The (100) surface of ZrAsS (Immm) (5.4 Å film) was studied in r²SCAN, where its surface energy γ equals 1.16 J/m2.
Within AM05, the (010) surface plane of monoclinic Ca2PbSnO6 (calcium lead tin oxide) (P21/c) (t_film = 8.7 Å) (remark: doubtful: it includes the strain energy of another functional's geometry) is found to have a surface energy γ of 1.17 J/m2.
Within DFT-LDA, tetragonal Ba-Mg compound Ba3Mg2 (101) (P4/mmm) (t_film = 8.4 Å) (remark: doubtful: it includes the strain energy of another functional's geometry) is found to have a surface energy γ of 0.51 J/m2.
Within HSE, wolframite-type ScNbO4 (110) (t_film = 7.3 Å) is found to have a surface energy γ of 1.34 J/m2.
trigonal Co-Au-In compound CoAuIn (11-20) (P3m1) (t_film = 4.4 Å) was studied in MACE-MPA-0 (machine-learned potential), where its surface energy γ equals 0.55 J/m2.
The (10-10) surface plane of hexagonal Sc6MoAs2 (scandium molybdenum arsenide) (P-62m) (t_film = 6.3 Å) was studied in GGA-PBEsol, where its surface energy γ equals 1.15 J/m2.
Within GGA-PBEsol, the (100) surface plane of orthorhombic Hf3NiGe2 (hafnium nickel germanide) (Pnma) (t_film = 10.6 Å) is found to have a surface energy γ of 1.99 J/m2.
Within GGA-PBEsol, tetragonal Rh-Pd-Al compound Rh4PdAl5 (110) (P4/mmm) (t_film = 8.3 Å) is found to have a surface energy γ of 1.98 J/m2.
Within r2SCAN+D3(BJ), tetragonal ZnCN2 (110) (I-42d) (t_film = 9.3 Å) is found to have a surface energy γ of 0.51 J/m2.
rhombohedral VTi3C3N (11-20) (R3m) (t_film = 4.5 Å) was studied in HSE (remark: doubtful: it includes the strain energy of another functional's geometry), where its surface energy γ equals 3.76 J/m2.
Within r²SCAN, the (110) surface plane of tetragonal ZrNbN (zirconium niobium nitride) (P4/nmm) (t_film = 9.3 Å) is found to have a surface energy γ of 1.86 J/m2.
tetragonal Cs2OsCl5Br (100) (I4mm) (t_film = 14.6 Å) was studied in GGA-PBEsol, where its surface energy γ equals 0.11 J/m2.
The (101) surface of IrCo4Al5 (P4/mmm) (11.2 Å film) was studied in GGA-PBEsol, where its surface energy γ equals 3.01 J/m2.
Within SCAN+rVV10, the (110) surface of SnSTe (Imma) (11.1 Å film) (remark: doubtful: it includes the strain energy of another functional's geometry) is found to have a surface energy γ of 0.34 J/m2.
tetragonal Rh-Pt compound Rh2Pt3 (101) (I4/mmm) (t_film = 8.1 Å) was studied in HSE (remark: doubtful: it includes the strain energy of another functional's geometry), where its surface energy γ equals 2.19 J/m2.
The (110) surface of PbPo (Fm-3m) (13.9 Å film) was studied in r²SCAN, where its surface energy γ equals 0.25 J/m2.
trigonal Ti-Ni-Zn compound TiNi3Zn2 (10-10) (P-3m1) (t_film = 10.6 Å) was studied in HSE (remark: doubtful: it includes the strain energy of another functional's geometry), where its surface energy γ equals 1.97 J/m2.
Within GGA-PBEsol, hexagonal Mg-Ni-In compound MgNi2In (10-10) (P63/mmc) (t_film = 11.1 Å) is found to have a surface energy γ of 1.84 J/m2.
Within HISS, trigonal TlCdSbBr6 (11-20) (P312) (t_film = 3.6 Å) (remark: doubtful: it includes the strain energy of another functional's geometry) is found to have a surface energy γ of 0.13 J/m2.
Within HSE, the (010) surface of Y2PdAuAl4 (Amm2) (6.5 Å film) (remark: doubtful: it includes the strain energy of another functional's geometry) is found to have a surface energy γ of 1.57 J/m2.
Within GGA-PBEsol, the (001) surface of NbVMo3 (Cmcm) (6.6 Å film) is found to have a surface energy γ of 3.04 J/m2.
The (11-20) surface plane of rhombohedral Y2BiTe (yttrium bismuth telluride) (R-3m) (t_film = 10.9 Å) was studied in r2SCAN+D3(BJ)-ATM+SOC (remark: doubtful: it includes the strain energy of another functional's geometry), where its surface energy γ equals 0.99 J/m2.
Within SevenNet-0 (machine-learned potential), tetragonal Cu-Al compound CuAl5 (101) (P4/mmm) (t_film = 10.9 Å) is found to have a surface energy γ of 0.67 J/m2.
The (110) surface plane of tetragonal LaCoPdP2 (lanthanum cobalt palladium phosphide) (P4/nmm) (t_film = 8.2 Å) was studied in r²SCAN, where its surface energy γ equals 1.31 J/m2.
The (101) surface plane of tetragonal CaWO4 (calcium tungsten oxide) (I41/a) (t_film = 9.5 Å) was studied in MACE-MPA-0 (machine-learned potential), where its surface energy γ equals 0.65 J/m2.
Within PET-MAD-S 1.6 (machine-learned potential), hexagonal Y-Ag-Al compound YAgAl (10-10) (P-62m) (t_film = 12.4 Å) is found to have a surface energy γ of 1.37 J/m2.
Within HSE, the (100) surface of Sr3Zn2Sn2 (Immm) (11.4 Å film) (remark: doubtful: it includes the strain energy of another functional's geometry) is found to have a surface energy γ of 0.83 J/m2.
tetragonal Co-Pt-Ni-Al compound CoPtNi3Al3 (110) (P4mm) (t_film = 10.0 Å) was studied in PET-OMat-S (machine-learned potential), where its surface energy γ equals 1.76 J/m2.
tetragonal Ir-Rh compound Ir8Rh (100) (I4/mmm) (t_film = 12.2 Å) was studied in HSE (remark: doubtful: it includes the strain energy of another functional's geometry), where its surface energy γ equals 3.41 J/m2.
Within MACE-MPA-0 (machine-learned potential), orthorhombic Sr2OTe (110) (Cmcm) (t_film = 4.1 Å) is found to have a surface energy γ of 0.49 J/m2.
Within SCAN+rVV10, hexagonal W-Pt compound WPt3 (10-10) (P63/mmc) (t_film = 9.5 Å) (remark: doubtful: it includes the strain energy of another functional's geometry) is found to have a surface energy γ of 2.25 J/m2.
Within HISS, monoclinic Nb-Pt-Pd compound NbPt2Pd6 (001) (C2/m) (t_film = 5.9 Å) (remark: doubtful: it includes the strain energy of another functional's geometry) is found to have a surface energy γ of 1.46 J/m2.